CrCs2F6 (I4/mmm, no. 139) by r2SCAN meta-GGA => crystallographic density Dx 3.98 g/cc, E_hull (compound itself excluded from the hull) -49 meV/atom, cohesive energy (E_coh) 4.15 eV per atom
wurtzite MgSe (P63mc), (10-10) surface by r2SCAN meta-GGA => VBM depth below vacuum 6.42 eV
La2MgTiO6 (P21/c), no spin by r2SCAN meta-GGA => modulus of rigidity (G) 90.9 GPa, modulus of elasticity 229 GPa
AgSbO3 (C2/m) by r2SCAN meta-GGA => net magnetic moment μ 0.00 μB/atom
delta-titanium mononitride, (1 0 0) slab by r2SCAN meta-GGA => work function φ 2.74 eV [observed: TiN (Fm-3m): work function 3.74 eV (approximate value)]
perovskite KMgF3 (Pm-3m) by G0W0@r2SCAN => calculated G0W0 band gap 12.42 eV, calculated Eg − (E_VBM − E_outer-core) in G0W0 2.51 eV, G₀W₀ energy separation between the tops of the valence band and the outermost core band 9.91 eV, calculated G0W0 band gap minus upper valence band width 8.27 eV, energy gap above the outermost core band 5.76 eV, upper VB width Wv (G0W0) 4.15 eV
β-hexaboron monoxide by r2SCAN meta-GGA => crystallographic density Dx 2.63 g/cc, E_hull (compound itself excluded from the hull) -41 meV/atom, cohesive energy (E_coh) 6.47 eV per atom [observed: B6O (B4C type, R-3m): density 2.64 g/cm³ (powder)]
BeLiKH4 (P6_3, no. 173) by r2SCAN meta-GGA => crystallographic density Dx 1.13 g/cc, E_hull (compound itself excluded from the hull) 6 meV/atom, cohesive energy (E_coh) 2.59 eV per atom